Simulation summary

HSE06 gives AgCu6Ni (Pmm2) a ΔH_f of 0.10 eV/atom.

r2SCAN gives Ag4Se2Te (P1) (remark: doubtful: it includes the strain energy of another functional's geometry) a ΔH_f of -0.05 eV/atom.